DFT results

1. gallium occupying an arsenic lattice site near the interface of Al₂O₃ on As-terminated GaAs(001), 1.5 Å into the GaAs from interface 2, the lower As-terminated (001) face of GaAs against Al2O3, at a site bonded to 1 Al + 1 As + 2 Ga: HSE (remark: one site in one model; this method missed its lab check) trap energy E_T − E_V for the -1/-2 transition, with respect to the GaAs valence band 0.87 eV, E_c − E(-1/-2), GaAs 0.38 eV, thermodynamic charge-state transition energy (-1/-2) measured from the valence band top of amorphous Al₂O₃ 4.51 eV, (-1/-2) charge transition level below the CBM of amorphous Al₂O₃ 0.92 eV